First-principles data

Task: estimate the DFT (r2SCAN) result for Pb2Si4CGe5 in R3.
Answer: D_calc 5.963 g cm⁻³, average nearest-neighbor distance ⟨dNN⟩ 2.295 Å, lattice parameter along the a axis 6.274 Å, c 22.11 Å and mean Pb–neighbor distance (4 nearest neighbors) 2.850 Å

Q: What does DFT (r2SCAN) give for a Se dopant on a P site (Se_P) (site 1 of 3) in Al2Ga4P3As3 in Pm (1 out of 6)?
A: The ΔE_sub is 0.78 eV.

Q: What does GAM give for Al4CuAu3La2 in P-4m2?
A: The atomic volume is 20.6 Å3/atom.

Q: What does r2SCAN+rVV10 give for the (10-10) surface of MoCo5 in P-62m (3.8 Å film)?
A: The electronic density of states near the Fermi level (within about 0.2 eV) is 1.054 states/eV per atom, the near-EF spin polarization is -24.46 % and the maximum local spin moment is 2.057 μB.

Q: What does DFT-PBEsol give for Mo3Ti in Fm-3m?
A: The electronic density of states near the Fermi level (within about 0.4 eV) is 0.795 states/eV per atom and the mixing energy relative to Mo and Ti in the Im-3m structure is -150.9 meV per atom.

Task: estimate the hybrid DFT (HSE06) result for the (10-10) surface plane of BaHfS3 (barium hafnium sulfide) in R-3c (slab thickness = 8.1 Å).
Answer: calculated lowest direct bandgap 2.906 eV

Task: estimate the DFT (r2SCAN) result for Cs3RbNa2As2 in P3m1.
Answer: calculated band gap 0.61 eV

Task: estimate the Hartree-Fock result for a neutral Rh-on-Li antisite in layered LiRhO2 in R-3m (28-atom cell).
Answer: net spin magnetisation per cell 2 μB and maximum local spin moment 1.722 μB

Q: What does r2SCAN+D3(BJ) give for Nb substituting for Ta in Zr3TaS8 in R-3m (1 in 4)?
A: The electronic density of states near the Fermi level (within about 0.4 eV) is 0.322 states/eV per atom.

Q: What does r2SCAN+SOC give for the (100) surface plane of Sn3CuAu2 in C2/m (slab thickness = 13.0 Å) (remark: doubtful: it includes the strain energy of another functional's geometry)?
A: The surface energy per unit area is 0.87 J/m2.

Task: estimate the BLYP result for a neutral Ag vacancy defect (Vac_Ag) in In2Ag in Fm-3m (supercell of 24 atoms) (remark: doubtful).
Answer: electronic density of states near the Fermi level (within about 0.4 eV) 0.376 states/eV per atom

Q: What does hybrid DFT (HSE06) give for the (100) surface plane of W3Si4 in I4/mmm (slab thickness = 7.9 Å)?
A: The electron work function is 4.57 eV.

Task: estimate the HSEsol result for BiAsSe in Pnma.
Answer: electronic density of states near the Fermi level (within about 0.4 eV) 0.046 states/eV per atom

Task: estimate the hybrid DFT (HSE06) result for the (10-11) surface plane of Sn2Se3 (tin sesquiselenide) in R-3c (slab thickness = 5.8 Å) (remark: doubtful: this k-mesh is coarse for a metal).
Answer: valence band maximum below the vacuum level 5.48 eV

Q: What does MACE-MPA-0 (machine-learned potential) give for a Si dopant on an As site (Si_As) (next to 3 Al and 1 Ga) in Al5GaAs3Sb3 in P3m1 (1 out of 12)?
A: The ΔE_sub is 1.26 eV.

Task: estimate the r2SCAN+D3(BJ)-ATM result for an I dopant on a Te site (I_Te) (site 1 of 4) in Ta2ZrHfTe8 in P-3m1 (1 out of 24).
Answer: electronic density of states near the Fermi level (within about 0.4 eV) 0.449 states/eV per atom